r2SCAN+SOC predicts that MgCo2IrC (No. 123) has a MCA constant of -2.22 MJ/m³ and a MCA energy of -0.41 meV per magnetic atom. r2SCAN+SOC predicts that CoRuP (No. 62) has a MCA constant of 0.41 MJ/m³, a MCA energy of 0.044 meV per magnetic atom, a μ₀H_K of 1.8 T, a hardness parameter κ of 1.27 and an upper limit of the energy product of 63 kJ/m³.